crystal; case; functional; remark; free-surface segregation energy from a substitutional site in bulk Mo (negative if bound) (solute left where the cleavage finds it) [eV]
lanthanum at the [1-10] tilt Σ3 (112) symmetric coincidence-site-lattice grain boundary in BCC Mo; area per solute atom of 0.73 nm²; DFT (r2SCAN); not checked against measurements; -4.86